Q: What does r2SCAN+SOC give for Al2GaY3N6 (space group No. 156)?
A: The CBM effective mass is 0.27 m_e.

Task: estimate the GGA-PBEsol result for SnPb3O6 (space group No. 148).
Answer: CBM effective mass 1.81 m_e

Q: What does r²SCAN give for AlInTlAgF6 (space group No. 216)?
A: The CBM effective mass is 0.54 m_e.

Q: What does r2SCAN+D3(BJ) give for Ga2CuAsSeS (space group No. 20)?
A: The CBM effective mass is 0.08 m_e.

Task: estimate the vdW-DF2 result for BiCa3BrCl2 (space group No. 123).
Answer: CBM effective mass 0.43 m_e

Q: What does r²SCAN give for AlGaIn4N6 (space group No. 156)?
A: The CBM effective mass is 0.08 m_e.

Task: estimate the GGA-PBEsol result for TaAsO5 (space group No. 129).
Answer: CBM effective mass 0.79 m_e

Q: What does GGA-PBEsol give for InSrP (space group No. 156)?
A: The CBM effective mass is 0.28 m_e.

Q: What does r²SCAN give for Lu3YS8 (space group No. 1)?
A: The CBM effective mass is 0.41 m_e.

Task: estimate the r2SCAN+rVV10 result for Co2AsPO8 (space group P-1).
Answer: CBM effective mass 1.12 m_e

Task: estimate the r²SCAN result for MoBaO4 (space group No. 63).
Answer: CBM effective mass 1.42 m_e

Task: estimate the HSE result for InAl7N5As2P (space group Pm).
Answer: CBM effective mass 0.27 m_e

Q: What does LDA give for Ba4TeO3 (space group No. 221)?
A: The CBM effective mass is 0.44 m_e.

Task: estimate the TASK result for Cs2B2ZrO6 (space group No. 166).
Answer: CBM effective mass 1.26 m_e

Q: What does SCAN give for Cs2Ca2SbBi (space group P4mm)?
A: The CBM effective mass is 0.21 m_e.

Q: What does LDA give for Ga4C2SSe (space group No. 82)?
A: The CBM effective mass is 0.31 m_e.

Q: What does HSE06+D3(BJ) give for GaZn3AlSe6 (space group No. 160)?
A: The CBM effective mass is 0.15 m_e.

Q: What does GGA-PBEsol give for Cd2HgS2Se (space group Imm2) (remark: doubtful: the gap is so narrow that the bands may be inverted)?
A: The CBM effective mass is 0.04 m_e.

Q: What does mTASK give for BiLiSr (space group No. 194)?
A: The CBM effective mass is 0.41 m_e.

Task: estimate the r2SCAN+rVV10 result for HfSnPtSe6 (space group R3).
Answer: CBM effective mass 1.20 m_e

Q: What does r²SCAN give for LiO2Cl (space group No. 15)?
A: The CBM effective mass is 0.90 m_e.

Task: estimate the r²SCAN result for CdCaBaP2 (space group No. 36).
Answer: CBM effective mass 0.38 m_e

Task: estimate the SCAN+rVV10 result for Mg2SnGeP4 (space group I-4) (remark: doubtful).
Answer: CBM effective mass 0.42 m_e

Task: estimate the LDA result for ZnLuPO (space group No. 166).
Answer: CBM effective mass 0.34 m_e